Calculated properties

I4MgV (space group R-3m), Ba atom occupying a Mg lattice site (Ba(Mg)), 1/4 substitution by rVV10 → substitution energy -1.04 eV
GaAlAs2 (space group P3m1), Sn substituting for Ga (site 1 of 3), 1 in 12 by DFT (PBEsol) → substitution energy 1.17 eV
CoLa8Rh5 (space group I-4), Ag atom occupying a Rh lattice site (AgRh) (site 1 of 2), 1/10 substitution by PET-OMat-S (machine-learned potential) → substitution energy 1.10 eV
AuGa (space group Pnma), Ni atom occupying an Au lattice site (NiAu), 1/16 substitution by PET-OMat-S (machine-learned potential) → substitution energy 0.14 eV
zinc-blende HgSe (space group F-43m), Zn substituting for Hg, 1 in 16 by DFT (LDA) (remark: doubtful: it includes the strain energy of another functional's geometry) → substitution energy -0.80 eV
Ga4Pt13Y6 (space group Im-3m), Ir atom occupying a Pt lattice site (IrPt) (6-fold site), 1/26 substitution by SCAN+rVV10 (remark: doubtful: it includes the strain energy of another functional's geometry) → substitution energy 0.91 eV
Au9PdPt2 (space group P4/mmm), Cu atom occupying an Au lattice site (CuAu) (site 2 of 4), 1/18 substitution by hybrid DFT (HSE06) → substitution energy -0.27 eV
PdPtSi (space group Pm), Co atom occupying a Pt lattice site (CoPt) (site 1 of 3), 1/12 substitution by DFT (PBEsol) → substitution energy 0.60 eV
Ba2Ga5InSr3 (space group P-6m2), Cd atom occupying a Ga lattice site (CdGa) (3-fold site), 1/20 substitution by PET-OMAD-S (machine-learned potential) → substitution energy 0.45 eV
As2Ba2Mg (space group Cmc2_1), Cs atom occupying a Ba lattice site (CsBa) (7-fold site), 1/12 substitution by DFT (r2SCAN) → substitution energy 2.81 eV
PbSeSnTe (space group R-3m), Bi atom occupying a Te lattice site (BiTe) (next to 6 Pb), 1/8 substitution by DFT (r2SCAN) (remark: doubtful) → substitution energy 1.48 eV
Li2PbS2Se2Sn (space group C2), As atom occupying a S lattice site (AsS), 1/8 substitution by MS0 (remark: doubtful: it includes the strain energy of another functional's geometry) → substitution energy 2.24 eV
SiSn3Zr5 (space group P6_3/mcm), Sb atom occupying a Sn lattice site (SbSn), 1/12 substitution by PET-MAD-S 1.6 (machine-learned potential) → substitution energy -0.47 eV
BiCs2Li (space group Cmcm), As atom occupying a Bi lattice site (AsBi), 1/8 substitution by DFT (LDA) (remark: doubtful: it includes the strain energy of another functional's geometry) → substitution energy -0.05 eV
As2PTe3Y6 (space group P-1), Se atom occupying a Te lattice site (SeTe) (site 2 of 2), 1/9 substitution by DFT (PBEsol) → substitution energy -0.74 eV
AlRhRuTi (space group F-43m), Si atom occupying an Al lattice site (SiAl), 1/8 substitution by r2SCAN+SOC → substitution energy 0.52 eV
ordered Sb2S1.5Se0.5Te (space group Cm), Bi atom occupying a Sb lattice site (BiSb) (next to 6 Te), 1/12 substitution by optB86b-vdW (remark: doubtful: it includes the strain energy of another functional's geometry) → substitution energy -0.16 eV
ScPtNiSn (space group F-43m), Mn substituting for Sc, 1 in 8 by DFT (PBEsol) → substitution energy 2.15 eV
AlNbO5Sr (space group C2/c), Ti atom occupying a Nb lattice site (TiNb), 1/4 substitution by DFT (PBEsol) → substitution energy 1.67 eV
Sb2Se2Te (space group R-3m), Ag atom occupying a Sb lattice site (AgSb), 1/14 substitution by MACE-MPA-0+D3(BJ) (machine-learned potential) → substitution energy 0.34 eV
cubic Laves phase Co2Ta, Ru atom occupying a Ta lattice site (RuTa), 1/8 substitution by mBEEF (remark: doubtful: it includes the strain energy of another functional's geometry) → substitution energy -0.05 eV
Zr3GeN (space group Cmcm), Mo substituting for Zr (14-fold site), 1 in 18 by AM05 (remark: doubtful: it includes the strain energy of another functional's geometry) → substitution energy 1.70 eV
cubic perovskite FeO3Sr (space group Pm-3m), Ru atom occupying a Fe lattice site (RuFe), 1/7 substitution by r2SCAN+rVV10 (remark: doubtful: it includes the strain energy of another functional's geometry) → substitution energy 1.05 eV
Ga7NAs6 (space group I-4m2), Al substituting for Ga (site 2 of 4), 1 in 14 by PET-OMAD-S (machine-learned potential) → substitution energy -0.20 eV
Mo3Te8Ti (space group Cm), I atom occupying a Te lattice site (ITe) (site 1 of 4), 1/16 substitution by DFT (LDA) (remark: doubtful: it includes the strain energy of another functional's geometry) → substitution energy -0.80 eV
CaY2Au2CuIn3 (space group Cm), Pt substituting for Au, 1 in 6 by DFT (LDA) (remark: doubtful: it includes the strain energy of another functional's geometry) → substitution energy -0.56 eV
HfPt2S10Sn2 (space group P3m1), Ga atom occupying a Sn lattice site (GaSn) (site 1 of 2), 1/6 substitution by hybrid DFT (HSE06) (remark: doubtful: it includes the strain energy of another functional's geometry) → substitution energy 1.02 eV
CaAl3Ge (space group P1), Sr substituting for Ca, 1 in 5 by GAM (remark: doubtful: it includes the strain energy of another functional's geometry) → substitution energy 0.03 eV
AlAs3In2 (space group P1), Ga atom occupying an In lattice site (GaIn) (site 1 of 4), 1/12 substitution by DFT (r2SCAN) → substitution energy -0.14 eV
Ac2AlO6V (space group Fm-3m), Cd atom occupying an Al lattice site (Cd(Al)), 1/4 substitution by r2SCAN+rVV10 (remark: doubtful: it includes the strain energy of another functional's geometry) → substitution energy 6.22 eV
NiSn3Sr (space group I4mm), K atom occupying a Sr lattice site (KSr), 1/5 substitution by DFT (PBEsol) → substitution energy 1.32 eV
CdI2 (space group P-3m1), Se atom occupying an I lattice site (SeI) (site 2 of 5), 1/30 substitution by rVV10 → substitution energy 1.91 eV